Computed values

Q: What does SOGGA give for a (101)-oriented surface of Ba2LaRh (P4/nmm, #129) (thickness t = 4.0 Å)?
A: The vacuum work function is 2.3 eV.

Q: What does DFT (r2SCAN) give for a (10-10)-oriented film of TiTaAl (~8 Å thick, outermost Al replaced by Cd)?
A: The vacuum work function is 3.8 eV.

Q: What does DFT (PBEsol) give for a (311)-oriented surface of L12 TiCo3 (thickness t = 4.3 Å) (remark: doubtful)?
A: The vacuum work function is 4.4 eV.

Task: estimate the PBEsol+SOC result for a (0001) film of Rh2Ni3 (about 10 Å thick ({111} on the underlying cubic axes), with Pt for the outermost Ni).
Answer: vacuum work function 5.7 eV

Task: estimate the DFT-LDA result for a (10-10)-oriented surface of Ba2NF (R-3m, #166) (thickness t = 5.7 Å).
Answer: vacuum work function 0.9 eV

Q: What does r2SCAN+SOC give for the (110) surface of MoPt4 (I4/mmm) (3.9 Å film)?
A: The vacuum work function is 5.3 eV.

Task: estimate the hybrid DFT (HSE06) result for the (001) surface of Ag4Al3 (C2/m) (13.0 Å film).
Answer: vacuum work function 3.9 eV

Task: estimate the DFT (r2SCAN) result for a (001)-oriented surface of Ir2Ni (Immm, #71) (thickness t = 11.7 Å).
Answer: vacuum work function 4.6 eV

Q: What does DFT (PBEsol) give for the (10-10) surface of Ti2NbAl3 (P-3m1) (7.8 Å film)?
A: The vacuum work function is 4.1 eV.

Q: What does r2SCAN+SOC give for the (10-10) surface of Zr3IrRh2Zn3 (P-62m) (18.8 Å film)?
A: The vacuum work function is 3.9 eV.

Task: estimate the DFT-LDA result for the (100) surface of marcasite-type NiSe2 (Pnnm) (12.1 Å film).
Answer: vacuum work function 5.2 eV

Task: estimate the DFT (PBEsol) result for a (110)-oriented surface of HfAuAg (P4/mmm, #123) (thickness t = 9.9 Å).
Answer: vacuum work function 4.5 eV

Task: estimate the hybrid DFT (HSE06) result for a (100)-oriented surface of Au8Ga3Sn2 (C2/m, #12) (thickness t = 13.4 Å).
Answer: vacuum work function 4.4 eV

Task: estimate the DFT (r2SCAN) result for a (110)-oriented surface of ThIrBi (F-43m, #216) (thickness t = 12.0 Å).
Answer: vacuum work function 3.6 eV

Task: estimate the hybrid DFT (HSE06) result for a (100)-oriented surface of Y4CS3 (I4/mmm, #139) (thickness t = 5.4 Å).
Answer: vacuum work function 2.4 eV

Task: estimate the HISS result for a (11-20)-oriented surface of Sn3Ge4C (P3m1, #156) (thickness t = 8.1 Å).
Answer: vacuum work function 4.8 eV